Calculated properties

HSE predicts that Ba₄Sb₆O₁₉ [#197] has a calculated minimum vertical gap between the valence and conduction bands of 2.78 eV, a calculated band gap in the presence of spin-orbit coupling of 2.76 eV and a calculated direct gap Eg,dir with spin-orbit coupling included of 2.76 eV. r²SCAN gives SrAg₂MgF₆ [#14] a calculated minimum vertical gap between the valence and conduction bands of 2.78 eV. HSE gives LiGaP₂Se₆ [#163] a calculated minimum vertical gap between the valence and conduction bands of 2.00 eV and a calculated band gap in the presence of spin-orbit coupling of 1.80 eV. HSE gives Tl₂Cu₂PaS₄ [#12] a calculated minimum vertical gap between the valence and conduction bands of 1.19 eV. HSE gives C₁₂H₁₃BrO₃ [#4] a calculated minimum vertical gap between the valence and conduction bands of 5.16 eV and a calculated band gap in the presence of spin-orbit coupling of 5.15 eV. HSE gives CsRb2H3 [P-3m1] a calculated minimum vertical gap between the valence and conduction bands of 3.57 eV and a calculated band gap in the presence of spin-orbit coupling of 3.54 eV. HSE gives C₉H₈N₂O [#4] a calculated minimum vertical gap between the valence and conduction bands of 3.44 eV and a calculated band gap in the presence of spin-orbit coupling of 3.40 eV. r2SCAN+rVV10 predicts that C₂₀H₂₄N₂O₁₄Rb₂ [#2] has a calculated minimum vertical gap between the valence and conduction bands of 2.23 eV. r2SCAN+U+rVV10 gives CdFe₂I₈ [#12] a calculated minimum vertical gap between the valence and conduction bands of 1.43 eV and a calculated band gap in the presence of spin-orbit coupling of 1.21 eV. HSE gives C₆H₁₆Cl₆HfN₂S₂ [#14] a calculated minimum vertical gap between the valence and conduction bands of 4.98 eV, a calculated band gap in the presence of spin-orbit coupling of 4.98 eV and a calculated direct gap Eg,dir with spin-orbit coupling included of 4.98 eV. HSE predicts that PaSbS₄ [#12] has a calculated minimum vertical gap between the valence and conduction bands of 2.13 eV, a calculated band gap in the presence of spin-orbit coupling of 1.78 eV and a calculated direct gap Eg,dir with spin-orbit coupling included of 1.92 eV. HSE gives CaGaNbO₅ [#15] a calculated minimum vertical gap between the valence and conduction bands of 4.59 eV and a calculated band gap in the presence of spin-orbit coupling of 4.54 eV.